DD-r2SCAN predicts that H_i–P_Si in β-silicon nitride [P6_3/m, hexagonal] (net spin 0 μB at charge 0 and 1 μB at charge -1) (remark: it has rearranged away from the named sites; one charge is never the lowest (negative U)) has a total mass-weighted distortion ΔQ (0/-1) of 3.14 amu^½ Å and a largest atom displacement on changing charge state, 0/-1 of 0.46 Å.

hybrid DFT (HSE06) gives H_i–C_O in monoclinic hafnia [P2_1/c, monoclinic] (on the O site with 3 Hf neighbours at a mean 2.08 Å, net spin 1 μB at charge +2 and 0 μB at charge +1) (remark: it has rearranged away from the named sites; one charge is never the lowest (negative U)) a total mass-weighted distortion ΔQ (+2/+1) of 2.40 amu^½ Å and a largest atom displacement on changing charge state, +2/+1 of 0.22 Å.

HISS gives N_i in α-quartz silica (net spin 0 μB at charge -1 and 1 μB at charge -2, in a metastable form at charge -1) (remark: one charge is never the lowest (negative U)) a total mass-weighted distortion ΔQ (-1/-2) of 7.07 amu^½ Å and a largest atom displacement on changing charge state, -1/-2 of 0.88 Å.

DD-r2SCAN gives Os_Si in 4H-silicon carbide (on the quasi-cubic site of Si, net spin 1 μB at charge +1 and 0 μB at charge 0, in a metastable form at charge 0) a total mass-weighted distortion ΔQ (+1/0) of 0.53 amu^½ Å and a largest atom displacement on changing charge state, +1/0 of 0.04 Å.

hybrid DFT (HSE06) predicts that Sc_Si in silicon (net spin 0 μB at charge +1 and 1 μB at charge 0, in a metastable form at charge +1) (remark: one charge would lose its carrier to a band) has a total mass-weighted distortion ΔQ (+1/0) of 5.53 amu^½ Å and a largest atom displacement on changing charge state, +1/0 of 0.60 Å.

HISS predicts that H_i–V_N in gallium nitride (net spin 1 μB at charge +1 and 0 μB at charge 0) (remark: one charge is never the lowest (negative U)) has a total mass-weighted distortion ΔQ (+1/0) of 3.41 amu^½ Å and a largest atom displacement on changing charge state, +1/0 of 0.42 Å.

HISS gives V_O–V_Ga in IGZO [P2/m, monoclinic] (with its cations ordered, on the O site with 2 Ga + 2 Zn neighbours at a mean 1.99 Å, net spin 2 μB at charge +1 and 1 μB at charge 0) (remark: one charge is never the lowest (negative U)) a total mass-weighted distortion ΔQ (+1/0) of 3.73 amu^½ Å and a largest atom displacement on changing charge state, +1/0 of 0.30 Å.

HISS predicts that Rh_i in α-aluminum oxide [R-3c, rhombohedral] (net spin 1 μB at charge +2 and 2 μB at charge +1) has a total mass-weighted distortion ΔQ (+2/+1) of 1.49 amu^½ Å and a largest atom displacement on changing charge state, +2/+1 of 0.14 Å.